compound; space group; system; method; remark; result
(100)-oriented orthorhombic Hf₀.₅Zr₀.₅O₂ on amorphous SiO₂; -; "Si atom (bonded to 4 O at 1.59 to 1.82 Å; 2.9 Å from the defect's centre; 6.1 Å into the amorphous SiO2 from the other interface) at an O vacancy (charge +2; 4.6 Å into the amorphous SiO2 from the interface) in a stack"; PBEsol ΔSCF on HSE06 geometries; "atoms' shifts narrowly missed their lab check; one small model of the interface; the alloy is an ordered stand-in; atoms move off their sites; the frozen core made Si's shifts 12% too large in test molecules"; Si 2p CLS, screening part (ref. mean line inside defect-free a-SiO₂) -0.05 eV
slab of Ge(111) whose top-layer atoms are each capped with one H; -; etch step (*Ge)Ge(OH)3 + HF(g) → *GeH + GeF(OH)3(g) (HF breaking the last Ge-Ge back bond), 1.25 nm² surface cell; HSE06-D3(BJ)//r2SCAN+rVV10; its k-points omit Γ, so the gap may be too wide; "calculated band gap of the thin slab before the reaction step, including surface states 1.82 eV; highest occupied level of the slab relative to the vacuum level before reaction -5.00 eV; slab conduction band minimum (CBM) including surface states, relative to vacuum, before reaction -3.18 eV; calculated thin-slab energy gap at the reaction saddle point, taking surface states into account 1.83 eV; calculated band gap Eg of the thin slab after reaction (surface states included, any gas-phase product removed) 1.82 eV; highest occupied energy level of the slab relative to vacuum after the reaction step and removal of any gaseous product -4.87 eV"
an O vacancy in amorphous In-Ga-Sn oxide (In:Ga:Sn = 4:1:1); -; Fermi level at the conduction band minimum, against ½O2; HSE06; "a learned potential made the glass; not checked against measurements"; root-mean-square deviation of the formation energy from its site average, charge +2 0.76 eV
Ar impurity at the Mo(110)/bcc-Ta(110) coincidence-site-lattice interface; -; A = 0.63 nm² per solute, coincidence lattice of 9:8 surface meshes, azimuthal rotation 19.5°, Ta strained by 1.1% and 1.1%; RPBE; "not checked against measurements; an idealized interface, with no sites tried inside the Ta; an atom of the conductor has entered the other material"; segregation energy at the preferred site with respect to the substitutional position in bulk Mo (negative = exothermic) -1.10 eV
inward diffusion of O at the Ir(111) surface; -; the most weakly bound atom of an adsorbed layer of 5.2 O atoms/nm² (3 per cell), with the others left on the surface, from its most stable site up to 2.15 Å deep to that 2.15 to 4.3 Å deep; rev-vdW-DF2; "not checked against measurements; not the effective barrier, as the route passes a lower minimum that would trap the atom"; transition-state energy relative to the initial state, excluding zero-point energy 2.80 eV
F-terminated m-HfO₂(1̄11) (18.3 F nm⁻²); -; "surface Hf atom (bonded to 7 O and F; 5.5 Å below the adsorbate-free surface's top heavy atom) beside intact adsorbed HfI4, adsorbed at an areal density of 0.76/nm²"; HSE06 ΔSCF on r2SCAN+rVV10 geometries; "its lab check passed, but had no case like this; the surface is metastable, as it has a lower form; at best metastable, as a reacted form is lower; a bond of the surface opens; less sure for a transition metal in a compound"; XPS chemical shift of Hf 4f7/2 from the substrate component -0.05 eV
cubic ordered Ga₀.₂₅Al₀.₇₅P; P4̄3m, No. 215; Na substitutional on Al, ordered phase of the alloy; r2SCAN with HSE06 band edges; -; "max. stable charge state q 1 e; lowest thermodynamically stable charge state -2 e"
gaseous AlMe2(hmds); -; name: (bis(trimethylsilyl)amido)dimethylaluminium; ωB97M-V//ωB97X-D3(BJ); the ion is at best metastable; "Al 3p component of the MO hosting the attached electron after geometry relaxation of the anion 54 %; Al 3s component of the MO hosting the attached electron after geometry relaxation of the anion 16 %; H 1s component of the MO hosting the attached electron after geometry relaxation of the anion 7 %; C 2p component of the MO hosting the attached electron after geometry relaxation of the anion 5 %; C 2s component of the MO hosting the attached electron after geometry relaxation of the anion 4 %; residual weight of the relaxed anion's extra-electron orbital after projecting out the occupied free-atom shells 8 %"
amorphous In-Ga-Zn-O (In:Ga:Zn = 1:1:4); -; Ga atom (bonded to 4 O at 1.80 to 1.84 Å), defect-free quenched configuration #5; r2SCAN with semicore states; "such values missed their lab check; a learned potential made the glass"; ⁷¹Ga quadrupole coupling C_Q (eQV_zz/h) -13.7 MHz
monoclinic gallium oxide; -; C substitutional on O adjacent to an O vacancy, at O sites with 3 Ga neighbors (average 1.91 Å) and 4 Ga neighbors (average 2.01 Å), spin moment 1 μB in the -1 charge state and 0 μB in the -2 charge state, with the -2 charge state in a metastable structure; HISS; "one charge is never the lowest (negative U); the host also self-traps holes; such values missed their lab check"; vertical emission energy for recombination of a valence band hole with the defect in charge state -2 3.43 eV
bare Ni(111); -; ordered monolayer of the phosphonic acid C12H24F3O3P (R-PO(OH)2 → RPO3H* + ½ H2, R = 12,12,12-trifluorododecyl), 4.81 molecules per nm², 1 per cell; rev-vdW-DF2; "this kind of calculation missed its lab check; such tilts were far too large"; angle between the chain axis and the surface normal 21 deg
Mn substituting for Al at the coincidence interface of Al3Sc(111) with Ti(0001); -; one solute atom per 0.87 nm², matched at 1:4 surface cells, rotated by 0°, Ti strained by -1.6% and -1.6%; r2SCAN; "this method missed its lab check; an idealized interface, with no sites tried inside the Ti; the conductor would break within itself first"; "Δ(2γ_int) per solute atom in the Rice-Wang model, solute on the Al₃Sc fracture surface (negative = embrittling) 0.14 eV; change in work of separation per unit area, solute on the Al₃Sc fracture surface 0.03 J/m²"